## SnGe2SiO8 (space group P-1)
r²SCAN+D3(BJ) results
atomic volume: 9 Å3/atom

## Heusler SnNi<sub>2</sub>Mg
MACE-MPA-0 (machine-learned potential) results
E<sub>form</sub>: -0.3 eV per atom

## rhombohedral ordered Hg<sub>0.5</sub>Zn<sub>0.5</sub>S (space group R3m, rhombohedral), (11-20) surface plane, 4.0 Å film
HSE06@PBE results
computed band-gap energy: 2.9 eV

## monoclinic GeSiN<sub>2</sub>O (space group Cm, monoclinic), (010) surface plane, 9.0 Å film
SevenNet-l3i5+D3(BJ) (machine-learned potential) results
surface energy σ: 2.2 J/m2

## Ga2Al4P2SbAs3 (space group P1)
PBEsol results
atomic volume: 23 Å3/atom

## orthorhombic ScHO<sub>2</sub> (space group Cmc2<sub>1</sub>, orthorhombic), isolated sheet, 2 layers
HSE06 results
computed direct band gap: 5.439 eV

## LuNbO4 (space group P21), (001) surface, 5.3 Å film
MACE-MPA-0 (machine-learned potential) results
surface energy σ: 2.1 J/m2

## trigonal Sn<sub>3</sub>SeTe<sub>2</sub> (space group P-3m1, trigonal), (11-20) surface plane, 8.9 Å film
PBE results
computed direct band gap: 0.674 eV